First-principles data

formula & space group & method & remark & result \\
\hline
AgO$_{2}$Y & P6$_{3}$/mmc & TPSS & - & theoretical widest gap near the Fermi level 2.702 eV; theoretical gap between filled and empty levels 2.702 eV \\
CdSnO3 & C2/m & LAK & doubtful: it includes the strain energy of another functional's geometry & formation energy -1.70 eV per atom \\